Calculations on a C atom (in C6H18HfN3; bonded to 3 H and N; C-N 1.45 Å) of the adsorbed product of the step Hf(NMe2)4 → Hf(NMe2)3* + NMe2* on clean Ir(111) (0.98 nm⁻² coverage) with RPBE ΔSCF on r2SCAN+rVV10 geometries (remark: not checked against measurements; the product may have lower forms; the hole is probably overscreened in this small cell) yield a core-level C 1s binding-energy shift (relative to C bonded to 3 H and N in gaseous Hf(NMe2)4, a mean over 8 such atoms, after adding the adsorbate-free surface's work function) of 0.15 eV.
With HSE06 ΔSCF on r2SCAN+rVV10 geometries, we obtain for a C atom (bonded to 2 H, C and S) of intact adsorbed EtSH on clean (10-10) surface of β-Si3N4 (0.76 nm⁻² coverage) (remark: not checked against measurements; less sure, as electrons probably drifted into a level that the hole pulls down) a core-level C 1s binding-energy shift relative to C bonded to 2 H, C and S in gaseous EtSH of 0.71 eV.
With RPBE ΔSCF on r2SCAN+rVV10 geometries, we obtain for a C atom (in C2H6N; bonded to 3 H and N; one of 2 alike) of the adsorbed product of the step Hf(NMe2)4 → Hf(NMe2)3* + NMe2* on 0.5 ML O(3-fold hollow)/W(110)-(2×1) (0.88 nm⁻² coverage) (remark: not checked against measurements; the product may have lower forms) a core-level C 1s binding-energy shift (relative to C bonded to 3 H and N in gaseous Hf(NMe2)4, a mean over 8 such atoms, after adding the adsorbate-free surface's work function) of -0.70 eV.
Calculations on a C atom (in C4H10AlO; bonded to 3 H and Al) of reacted AlMe2(OiPr) (split into C4H10AlO (on Ge and Si) and CH3 (on Si)) on clean p(2×2)-reconstructed Si0.5Ge0.5(100) surface with asymmetric dimers (0.82 nm⁻² coverage) with HSE06 ΔSCF on r2SCAN+rVV10 geometries (remark: not checked against measurements; one random arrangement of the alloy; other products may be lower) yield a C 1s CLS (reference: C bonded to 3 H and Al in AlMe2(OiPr) gas) of -0.74 eV.
With HSE06 ΔSCF on r2SCAN+rVV10 geometries, we obtain for a C atom (in C3H9Si; bonded to 3 H and Si; one of 3 alike) of reacted SiMe3Cl (split into C3H10OSi (with OH from the slab, with no bond to the surface) and Cl (on Ga)) on GaN(0001) with OH (θ = 3/4) and H2O (θ = 1/4) coadsorbed on separate top-layer Ga atoms (0.95 nm⁻² coverage) (remark: not checked against measurements; the slab has an unscreened polarization field; the surface is metastable, as it has a lower form; other products may be lower) a C 1s binding energy shift relative to C bonded to 3 H and one Si in gas-phase SiMe3Cl of -0.94 eV.
With HSE06 ΔSCF on r2SCAN+rVV10 geometries, we obtain for a C atom (in C6H18Cl2GeSbSi2; bonded to 3 H and Si; one of 6 alike) of the adsorbed product of the step O-GeCl3* + Sb(SiMe3)3 → O-GeCl2(Sb(SiMe3)2)* + SiMe3Cl (earlier: GeCl4 binds at O-H and loses Cl as HCl) on α-cristobalite SiO2(101) with 4.9 single silanols per nm² (coverage 0.61 per nm²) (remark: not checked against measurements; the product may have lower forms; less sure, as electrons probably drifted into a level that the hole pulls down) a core-level C 1s binding-energy shift (relative to C bonded to 3 H and Si in gaseous Sb(SiMe3)3) of 0.16 eV.
Calculations on a C atom (bonded to H and 2 C; one of 5 alike) of intact adsorbed phenol on bare NiAl(110) (coverage 1.08 per nm²) with RPBE ΔSCF on r2SCAN+rVV10 geometries (remark: not checked against measurements) yield a core-level C 1s binding-energy shift (relative to C bonded to H and 2 C in gaseous phenol, a mean over 5 such atoms, after adding the adsorbate-free surface's work function) of -0.94 eV.
With r2SCAN ΔSCF on r2SCAN+rVV10 geometries, we obtain for a C atom (bonded to 3 H and C; 0.5 Å above the adsorbate-free surface's top heavy atom) of intact adsorbed AlEt3 on amorphous HfO2 surface with F at an areal density of 6.7 atoms/nm² (0.84 nm⁻² coverage) (remark: not checked against measurements; one small patch, and a learned potential made the glass; the surface is metastable, as it has a lower form) a C 1s core-level shift with respect to C bound to 3 H and one C in gas-phase triethylaluminum of -0.96 eV, an initial-state C 1s CLS vs. C bonded to 3 H and C in gas-phase AlEt3 of 0.04 eV and a final-state (screening) contribution to the C 1s binding-energy shift relative to C bonded to 3 H and C in gaseous AlEt3 of -1.00 eV.
Calculations on a C atom (bonded to 3 H and C; 6.6 Å above the adsorbate-free surface's top heavy atom) of intact adsorbed Si(OEt)4 on clean Cu(111) (0.67 nm⁻² coverage) with PBEsol ΔSCF on r2SCAN+rVV10 geometries (remark: not checked against measurements; a charge-transfer final state, so the main line may lie higher) yield a core-level C 1s binding-energy shift (relative to C bonded to 3 H and C in gaseous Si(OEt)4, after adding the adsorbate-free surface's work function) of 0.84 eV.
Calculations on a C atom (bonded to 1 H at 1.09 Å and 3 Si at 1.84 to 1.95 Å; bonded to the added H; 0.8 Å into the 4H-SiC from the interface at the C face (000-1) of 4H-SiC) at interstitial H (charge -1; 0.2 Å into the amorphous SiO2 from the interface at the C face (000-1) of 4H-SiC) in a stack of nitrided SiO2/4H-SiC (polar faces) with PBEsol ΔSCF on HSE06 geometries (remark: atoms' shifts narrowly missed their lab check; one small model of the interface; atoms move off their sites) yield a C 1s core-level shift relative to the same atom in the defect-free structure of -2.39 eV, a C 1s chemical shift due to initial-state effects, relative to the same atom in the defect-free system of -2.53 eV and a final-state (screening) contribution to the C 1s binding energy shift relative to the same atom in the defect-free structure of 0.14 eV.
With HSE06 ΔSCF on r2SCAN+rVV10 geometries, we obtain for a C atom (in C9H24HfN3; bonded to 3 H and N; one of 3 alike) of the adsorbed product of the step N-H* + Hf(NEtMe)4 → N-Hf(NEtMe)3* + HNEtMe on Si(100)-(2×1), with one NH2 and one H on each dimer, and every NH2 on the same side of the row (coverage 0.85 per nm²) (remark: not checked against measurements; the product may have lower forms) a C 1s binding-energy shift relative to gas-phase Hf(NEtMe)4 (C bonded to 3 H and N), averaged over 4 atoms of this kind of -1.15 eV.
Calculations on a C atom (bonded to O and 2 C; one of 2 alike) of intact adsorbed acetylacetone (enol) on anatase TiO2(101) fluorinated to 5.2 terminal and 5.2 bridging F per nm² (0.86 nm⁻² coverage) with HSE06 ΔSCF on r2SCAN+rVV10 geometries (remark: not checked against measurements; a bond of the surface opens) yield a C 1s BE shift vs. C bound to O and 2 C in Hacac vapor, r(C–O) 1.25 Å, r(C–C) 1.43–1.50 Å of 1.41 eV.
With CCSD(T) with a fixed core hole on r2SCAN+rVV10 geometries, we obtain for a C atom (bonded to H and 2 N; C-N 1.32 to 1.36 Å) of gaseous 1,2,4-triazole (isolated molecule) a C 1s chemical shift referenced to the carbon atom bonded to 4 H in the free CH4 molecule of 1.33 eV.
With r2SCAN ΔSCF on r2SCAN+rVV10 geometries, we obtain for a C atom (in C12H13Ru; bonded to H, 2 C and Ru, and to Ru of the surface) of reacted (benzene)(1,3-cyclohexadiene)ruthenium (split into C12H13Ru (on Al and Ru) and H (on Ru)) on RuAl(110) (clean surface) (1.00 nm⁻² coverage) (remark: not checked against measurements; other products may be lower) a core-level C 1s binding-energy shift (relative to C bonded to H, 2 C and Ru in gaseous Ru(C6H6)(chd), C-C 1.42 to 1.43 Å, C-Ru 2.13 Å, after adding the adsorbate-free surface's work function) of -0.29 eV, an initial-state part of the C 1s shift (relative to C bonded to H, 2 C and Ru in gaseous Ru(C6H6)(chd), C-C 1.42 to 1.43 Å, C-Ru 2.13 Å, after adding the adsorbate-free surface's work function) of 2.18 eV and a final-state (screening) part of the C 1s shift (relative to C bonded to H, 2 C and Ru in gaseous Ru(C6H6)(chd), C-C 1.42 to 1.43 Å, C-Ru 2.13 Å, after adding the adsorbate-free surface's work function) of -2.47 eV.
With HSE06 ΔSCF on r2SCAN geometries, we obtain for the complex formed by C on the O site and Ta on the Zr site in baddeleyite (zirconium dioxide) (charge -1, on the O site with 4 Zr at 2.15 to 2.27 Å, atom: C with 1 Ta at 1.98 Å and 3 Zr at 2.18 to 2.24 Å, part of the defect) (remark: such values missed their lab check) a C 1s core-level binding energy shift relative to interstitial C in charge state +4 of -11.88 eV.
Calculations on a C atom (in C9H17N2Zr; bonded to 3 H and N; one of 4 alike) of reacted ZrCp(NMe2)3 (split into C9H17N2Zr (on O and Zn) and C2H6N (on Ga)) on clean a-InGaZnO4 slab (0.86 nm⁻² coverage) with PBEsol ΔSCF on r2SCAN+rVV10 geometries (remark: not checked against measurements; one small patch, and a learned potential made the glass; other products may be lower) yield a C 1s core-level shift relative to C bonded to 3 H and N in gas-phase ZrCp(NMe2)3 of 0.65 eV.